Calculated properties

rev-vdW-DF2 run on Mn₂Ge in #194, (0001) biaxial strain, ε = -0.5% finished: volume = 12.4 Å³ per atom
SevenNet-0 (machine-learned potential) run on Li2ScBO4 in I-4 finished: energy of formation = -2.61 eV per atom
PBEsol run on Ir₂PdZn₃ in #65 finished: calculated band gap = 0.00 eV
PBEsol run on SrIrAl₄Si₂ in #123 finished: energy of formation = -0.56 eV per atom